With HSE06 with spin-orbit coupling, we obtain for ZnIn2As2Te [Cc] a ΔEg (smallest vertical gap minus band gap, HSE06 with SOC) of 0.00 eV and a HSE06 band gap reduction due to spin-orbit coupling of 0.18 eV. With r²SCAN, we obtain for Ta2Mn3Fe [P4/mmm] an E_f of 0.04 eV/atom.